First-principles data

Q: What does HSE06 ΔSCF on r²SCAN+rVV10 geometries give for a C atom (bonded to 2 C and N) of intact adsorbed aniline on bare a-InGaZnO₄ surface (coverage 0.86 per nm²) (remark: not checked against measurements; one small patch, and a learned potential made the glass)?
A: The shift in carbon 1s binding energy from that of carbon bonded to nitrogen and 2 carbon atoms in aniline vapour is 0.83 eV.